Simulation summary

| crystal | case | functional | remark | enthalpy of mixing from the two-dimensional end members In₂TeSe and In₂TeS of the same structure type [meV atom⁻¹] |
|---|---|---|---|---|
| In6Te3Se2S | sheet | DFT (PBEsol) | - | -1.208 |
| In₆Te₃SeS₂ | ultrathin sheet | r²SCAN+D3(BJ) | doubtful: it includes the strain energy of another functional's geometry | -1.018 |